First-principles data

[PBEsol on HSE06 geometries] beta-silicon nitride, B_Si-C_Si complex, charge +1, spin 1, about Cs symmetry, nucleus: N with 3 Si at 1.70 to 1.73 Å, 2.59 Å from the atom with the most spin: isotropic ¹⁴N hyperfine coupling a = 2.51 MHz, axial ¹⁴N hyperfine coupling b (A∥ = a + 2b) = 2.45 MHz, quadrupole coupling eQVzz/h of ¹⁴N = -1.77 MHz, net spin on the atom (in its Voronoi cell) = 0.090 electrons